Calculations on an O atom (bonded to 1 In, 1 Ga and 2 Zn; 3.12 Å from the defect) at an O vacancy (charge +2; the missing O was bonded to 1 In and 2 Ga; nearest metals Ga at 1.9 Å, Ga at 2.2 Å, In at 2.3 Å, Zn at 2.8 Å and Zn at 2.9 Å) in am-InGaZnO4 with r²SCAN (remark: such values missed their lab check; a learned potential made the glass) yield a quadrupole coupling C_Q of ¹⁷O of -2.51 MHz and a field-gradient asymmetry η of 0.40.